compound & symmetry & method & modulus of rigidity (G) [GPa] & elastic modulus [GPa] \\
\hline
Cs2KBiF6 & I4/m & r²SCAN+rVV10 & 9 & 26 \\